Simulation summary

r²SCAN+rVV10 run on triclinic C14H15ClN2O (space group P-1) finished: 2p-projected electron count per N site in the occupied bands = 3.8, occupied N 2p band center relative to the valence band maximum = -6.21 eV, 3p-projected electron count per Cl site in the occupied bands = 5.7, occupied Cl 3p band center relative to the valence band maximum = -1.21 eV
r2SCAN meta-GGA run on YNiIrSi2 (space group I-4m2) finished: 3p-projected electron count per Si site in the occupied bands = 3.0, mean energy of the filled silicon 3p states measured from the Fermi level = -4.23 eV
r²SCAN+rVV10 run on monoclinic Ge2Hg3K2Te8 (space group C2) finished: 3p-projected electron count per K site in the occupied bands = 6.0, occupied K 3p band center relative to the valence band maximum = -13.89 eV, 5d-projected electron count per Hg site in the occupied bands = 9.9, occupied Hg 5d band center relative to the valence band maximum = -7.00 eV, 4s-projected electron count per Ge site in the occupied bands = 1.4, occupied Ge 4s band center relative to the valence band maximum = -9.55 eV
r2SCAN meta-GGA run on SrYZn10 (space group Pmmm) finished: 4d-projected electron count per Y site in the occupied bands = 2.9, mean energy of the filled yttrium 4d states measured from the Fermi level = -2.11 eV, 3d-projected electron count per Zn site in the occupied bands = 10, mean energy of the filled zinc 3d states measured from the Fermi level = -7.65 eV
r2SCAN meta-GGA run on chalcopyrite AIS (space group I-42d) finished: 4d-projected electron count per Ag site in the occupied bands = 9.8, occupied Ag 4d band center relative to the valence band maximum = -2.89 eV, 5s-projected electron count per In site in the occupied bands = 0.9, occupied In 5s band center relative to the valence band maximum = -6.73 eV, 5p-projected electron count per In site in the occupied bands = 1.5, 3p-projected electron count per S site in the occupied bands = 4.8
r²SCAN+rVV10 run on cubic CaGeI6Rb2 (space group Fm-3m) finished: 4p-projected electron count per Rb site in the occupied bands = 6.0, occupied Rb 4p band center relative to the valence band maximum = -10.42 eV, 4s-projected electron count per Ge site in the occupied bands = 2.0, occupied Ge 4s band center relative to the valence band maximum = -6.00 eV, 4p-projected electron count per Ge site in the occupied bands = 1.8, 5p-projected electron count per I site in the occupied bands = 5.5
r2SCAN meta-GGA run on triclinic CaMoN2O (space group P1) finished: 4d-projected electron count per Mo site in the occupied bands = 3.7, occupied Mo 4d band center relative to the valence band maximum = -4.28 eV, 2p-projected electron count per O site in the occupied bands = 5.1, occupied O 2p band center relative to the valence band maximum = -3.21 eV, 2p-projected electron count per N site in the occupied bands = 4.1, occupied N 2p band center relative to the valence band maximum = -2.79 eV
r²SCAN+rVV10 run on monoclinic BeHP (space group C2/m) finished: 3p-projected electron count per P site in the occupied bands = 3.6, occupied P 3p band center relative to the valence band maximum = -3.43 eV, 1s-projected electron count per H site in the occupied bands = 0.9, occupied H 1s band center relative to the valence band maximum = -6.36 eV
r2SCAN meta-GGA run on BaRhZn2 (space group R-3m) finished: 5p-projected electron count per Ba site in the occupied bands = 6.0, mean energy of the filled barium 5p states measured from the Fermi level = -14.08 eV, 4d-projected electron count per Rh site in the occupied bands = 8.9, mean energy of the filled rhodium 4d states measured from the Fermi level = -1.88 eV, 3d-projected electron count per Zn site in the occupied bands = 10, mean energy of the filled zinc 3d states measured from the Fermi level = -7.27 eV
r2SCAN meta-GGA run on Ti5Mn4Ga (space group P4/mmm) finished: 3d-projected electron count per Ti site in the occupied bands = 2.9, mean energy of the filled titanium 3d states measured from the Fermi level = -1.76 eV, 3d-projected electron count per Mn site in the occupied bands = 5.9, mean energy of the filled manganese 3d states measured from the Fermi level = -1.73 eV, 4s-projected electron count per Ga site in the occupied bands = 1.2, mean energy of the filled gallium 4s states measured from the Fermi level = -6.99 eV
r²SCAN+U run on Sr6CuRu2O12 (space group C2/m) finished: 3d-projected electron count per Cu site in the occupied bands = 9.2, occupied Cu 3d band center relative to the valence band maximum = -3.32 eV, 4d-projected electron count per Ru site in the occupied bands = 5.6, occupied Ru 4d band center relative to the valence band maximum = -4.21 eV, 2p-projected electron count per O site in the occupied bands = 5.1, occupied O 2p band center relative to the valence band maximum = -2.41 eV
r2SCAN meta-GGA run on RbAlO2 (space group Fd-3m) finished: 4p-projected electron count per Rb site in the occupied bands = 5.9, occupied Rb 4p band center relative to the valence band maximum = -10.42 eV, 3p-projected electron count per Al site in the occupied bands = 0.8, occupied Al 3p band center relative to the valence band maximum = -2.98 eV, 2p-projected electron count per O site in the occupied bands = 5.3, occupied O 2p band center relative to the valence band maximum = -1.96 eV
r²SCAN+U run on tetragonal Ba10CuO20Ru4 (space group I4/m) finished: 5p-projected electron count per Ba site in the occupied bands = 5.9, occupied Ba 5p band center relative to the valence band maximum = -12.15 eV, 3d-projected electron count per Cu site in the occupied bands = 9.2, occupied Cu 3d band center relative to the valence band maximum = -4.60 eV, 4d-projected electron count per Ru site in the occupied bands = 5.7, occupied Ru 4d band center relative to the valence band maximum = -4.37 eV
r²SCAN+rVV10 run on orthorhombic BaIn2Sb4 (space group Pnma) finished: 5p-projected electron count per Ba site in the occupied bands = 6.0, occupied Ba 5p band center relative to the valence band maximum = -14.12 eV, 5s-projected electron count per In site in the occupied bands = 1.2, occupied In 5s band center relative to the valence band maximum = -5.86 eV, 5p-projected electron count per In site in the occupied bands = 1.8, 5s-projected electron count per Sb site in the occupied bands = 1.7
r2SCAN meta-GGA run on orthorhombic B2Fe6Ge (space group Immm) finished: 2p-projected electron count per B site in the occupied bands = 2.8, mean energy of the filled boron 2p states measured from the Fermi level = -5.07 eV
r²SCAN+rVV10 run on hexagonal RuTe2Y6 (space group P-62m) finished: 4d-projected electron count per Y site in the occupied bands = 2.1, mean energy of the filled yttrium 4d states measured from the Fermi level = -1.71 eV, 4d-projected electron count per Ru site in the occupied bands = 7.5, mean energy of the filled ruthenium 4d states measured from the Fermi level = -2.14 eV, 5s-projected electron count per Te site in the occupied bands = 1.6, mean energy of the filled tellurium 5s states measured from the Fermi level = -12.55 eV